Simulation summary

Task: estimate the r2SCAN on HSE06 geometries result for a nearest-neighbor Si_Ge–Y_Ge pair in alpha-quartz GeO2 [#152] (charge 0, spin 1/2, about C1 symmetry, nucleus: Ge with 4 O at 1.73 to 1.74 Å, 4.42 Å from the atom with the most spin) (remark: a lower, rearranged state exists).
Answer: germanium-73 quadrupole coupling constant (QCC) 7.36 MHz and site spin magnetisation (Voronoi-cell integration) 0.000 electrons